DFT results

According to LDA, (Y, P) co-doped monoclinic HfO2 (P21/c) with 3.12% Y and 3.12% P on the cation sites (unstressed, disorder represented by a single Hf30YPO64 quasirandom cell) (remark: not checked against measurements) has a mean optical permittivity of 4.85.
According to r²SCAN+rVV10//rev-vdW-DF2, CH3F adsorbed on Si-terminated Mo5Si3(110) (remark: the same calculation in rev-vdW-DF2 missed its lab check on binding energies) has a harmonic free energy of adsorption at 10 Pa (200 °C) of 0.70 eV, a harmonic free energy of adsorption at 10 Pa (300 °C) of 0.89 eV and a harmonic free energy of adsorption at 10 Pa (400 °C) of 1.07 eV.
According to r²SCAN+rVV10 with PBEsol's Born charges and ε∞, a BaTiO3–BaZrO3 perovskite superlattice with (110) orientation (2 and 2 cation planes in turn, stress-free, space group Pma2, pseudocubic axes a ≤ b, single domain at 0 K and fixed strain) (remark: this method missed its lab check; the cell is polar, so this may be a frozen ferroelectric's response) has a lowest principal static permittivity of 28.4, a middle principal static permittivity of 74.7 and a highest principal static permittivity of 94.1.
According to ωB97M-V//r²SCAN+rVV10, the reaction O-TaCl4* + AlHMe2 → O-TaHCl3* + AlMe2Cl (ligand swap with a co-reactant; following O-H* + TaCl5 → O-TaCl4* + HCl; the grafted Ta is bonded to one O and one OH of the surface) on hydroxylated (101) surface of α-cristobalite SiO2, 4.9 OH nm⁻², all single silanols (slab model with a 1.63 nm² lateral cell) (remark: not checked against measurements) has a reaction energy (from the separated reactants to the separated products) of -0.45 eV, a reaction energy (from the separated reactants to the separated products, at the best site found) of -0.50 eV, a reaction energy (from the separated reactants to the adsorbed products, before desorption) of -1.63 eV and a desorption energy of the gaseous product of 1.18 eV.
At the rev-vdW-DF2 level, the reaction SiICH3* → CH3* + SiI* on Si-terminated HfSi(210) (axes b < c < a) shows a C-Si distance in the transition state (breaking bond) of 2.71 Å, a magnitude of the transition state's imaginary frequency (rigid slab) of 151 cm-1, a net Bader charge on the adsorbate in the transition state of -0.78 e and a zero-point correction to the forward barrier of -0.08 eV.
According to r²SCAN+rVV10 with HSE06 band edges, the Mn_Al defect in Al4Sb3As (P-43m, no. 215) (alloy with ordered site occupancies, growth conditions best suited to forming the defect, μ_Mn − μ_Mn(elemental) = -0.43 eV, μ_Al − μ_Al(elemental) = -0.3 eV) (remark: not converged with the cell's size; not checked against measurements) has a formation energy with Fermi level at valence band top (charge 0) of 1.20 eV.
According to PBEsol, the band of the N-C stretch of CH2 bonded to C and N (mixed with the C-C stretch of CH3 bonded to C; wag of NH2 bonded to Hf and Si; the lower in wavenumber of 2 such; one mode per cell) at the reacting site after the step N-H* + Hf(NEtMe)4 → N-Hf(NEtMe)3* + HNEtMe on Si(100)-(2×1), with one NH2 and one H on each dimer, and every NH2 on the same side of the row (1.2 nm² cell) (remark: the product may have lower forms) has a harmonic wavenumber of 862 cm-1.
According to r²SCAN+rVV10, the etch step (*Ge)2(*GeH)Ge• + PF5(g) → (*Ge)2(*GeH)GeF + PF4(g) (the dangling bond taking F from PF5) on germanium (100) surface in the 2×1 reconstruction with one hydrogen atom at each end of every dimer (simulation box with 1.28 nm² in-plane area) (remark: not checked against measurements; other bonds change too) has a reaction energy (from the separated reactants to the separated products) of 0.73 eV, a reaction energy (from the separated reactants to the adsorbed products, before desorption) of -0.02 eV and a desorption energy of the gaseous product of 0.75 eV.
At the rev-vdW-DF2 level, Ta in place of one Ni atom 4.0 Å below the ferromagnetic Ni(111) surface (remark: this method missed its lab check on pure metals) shows a substitution energy (Ta taken from solid Ta, Ni returned to ferromagnetic solid Ni) of -0.97 eV.
According to r²SCAN molecular dynamics, the recoil ejection of Br from the surface of β-Si3N4(0001) with 6.0 NH2 and 6.0 NH per nm², then modified (NH2 replaced by Br: 0.7 per nm²) (Br atom 0.28 Å below the topmost atom, with 1 Br-Si bond to the surface, 6.064 eV recoil along the outward surface normal, 1.50 nm² cell, 0 K, single trajectory) has a magnetic moment within the Br's atomic spheres (at 14.8 fs) of 0.00 μB, a magnetic moment within the Br's atomic spheres (at 28.3 fs) of 0.00 μB, a magnetic moment within the Br's atomic spheres (at 44.8 fs) of 0.00 μB, a magnetic moment within the Br's atomic spheres (at 61.3 fs) of 0.00 μB and a magnetic moment within the Br's atomic spheres (at 79.3 fs) of 0.00 μB.
According to r²SCAN+rVV10, tetragonal (P42/nmc) HfO2 with Si on 3.12% of the cation sites and Ti on 3.12% of the cation sites (stress-free, one quasi-random Hf30SiTiO64 cell) (remark: the tetragonal cell is distorted, and is tetragonal only on average) has a mean bond length of Ti of 1.919 Å.
According to rev-vdW-DF2, COOH adsorbed on the Ru(10-15) surface precovered with 8.9 × 10^14 CO/cm² (slab area 1.35 × 10⁻¹⁴ cm² per cell) (remark: this method missed its lab check on clean surfaces; the layer rearranges into a higher form than its reference, and a lower one may exist; the search may have missed a lower arrangement of the layer) has a formation energy (against H2O(g), CH4(g) and H2(g)) of 1.35 eV and a change in adsorption energy from the clean surface (positive if weaker) of 0.59 eV.
According to HSE06, the Tc_Zr defect in monoclinic ZrO2 (spin state with total moment 0 μB for defect charge +3 and 1 μB for defect charge +2) (remark: such values missed their lab check) has a relaxation energy (charge +3, from the geometry of charge +2) of 0.84 eV, a Huang Rhys factor (charge +3, from the geometry of charge +2) of 18, an effective phonon energy (charge +3, along the +3/+2 configuration coordinate) of 37 meV, a relaxation energy (charge +2, from the geometry of charge +3) of 0.94 eV, a Huang Rhys factor (charge +2, from the geometry of charge +3) of 21 and an effective phonon energy (charge +2, along the +3/+2 configuration coordinate) of 37 meV.
At the harmonic transition-state theory on optB88-vdW//rev-vdW-DF2 level, the reaction MoF5* → MoF4* + F* on Si-terminated Mo3Si(110) precovered with 7.4 Cl per nm² (1.35 nm² cell) (remark: the same calculation in rev-vdW-DF2 missed its lab check on clean surfaces' barriers; the saddle has no imaginary mode on a rigid slab; the layer rearranges into a higher form than its reference, and a lower one may exist; any barrier to entering the layer is left out; may be too fast, as any rise to the separated fragments isn't counted) shows a log10 of the reaction probability per collision from the gas (300 °C, if the layer doesn't block it) of -2.3.
At the RPBE//rev-vdW-DF2 level, the surface reaction (CH3)3CNH2_ads → CH3C(CH2)(CH3)NH2_ads + H_ads on Rh(111) with 6.0 × 10¹⁴ cm⁻² of preadsorbed Cl (slab area 1.01 × 10⁻¹⁴ cm² per cell) (remark: the barrier may be too high, as the path starts above the reactants' lowest state) shows an activation barrier from the adsorbed reactant of 1.20 eV and an energy of the transition state less that on the clean surface, both relative to the gas of 0.67 eV.
At the HSE06 ΔSCF on r²SCAN+rVV10 geometries level, a surface Ti atom (bonded to 6 O; 1.5 Å below the adsorbate-free surface's top heavy atom) beside reacted NF3 (split into NO (with O from the slab, with no bond to the surface) and 3 × F (on Ti)) on hydroxylated anatase TiO2(001) surface (4.7 terminal OH/nm²) (0.78 nm⁻² coverage) (remark: its lab check passed, but had no case like this; the real surface's full reconstruction is left out; other products may be lower; less sure for a transition metal in a compound) shows a core-level Ti 2p3/2 binding-energy shift (relative to the substrate's own line) of -0.12 eV.